First-principles data

K2Os2O9 (space group R-3, no. 148); r2SCAN; mass per unit volume 4.53 g/cm³; E_compound − E_competing phases 78 meV/atom; cohesive energy per atom 4.59 eV/atom
W9O25Cl4 (space group P-1, no. 2); r2SCAN; magnetic moment per atom 0.00 μ_B/atom
YNiSi (space group Pnma, no. 62); PBEsol; mass per unit volume 5.89 g/cm³; N(EF) 0.61 per eV per atom
Mn2Ni12P7 (space group P-6, no. 174); r2SCAN; formation energy from the elements -0.53 eV/atom
La2ScAlO6 (space group I4/m, no. 87); PBE; volume 12.2 Å³/atom
MnPdAs (space group P4/nmm); PBE; magnetic moment per atom 1.32 μ_B/atom
InPaF6 (space group R-3); r2SCAN; mass per unit volume 5.54 g/cm³; E_compound − E_competing phases 70 meV/atom; cohesive energy per atom 5.23 eV/atom
SrAu2Ga2 (space group I4/mmm, no. 139); r2SCAN; magnetic moment per atom 0.00 μ_B/atom